Computed values

[LDA+SOC] ordered W1.5Mo1.5AlC2 [#164]: mean density of states in a window of roughly ±0.4 eV centred on E_F = 0.683 states/eV per atom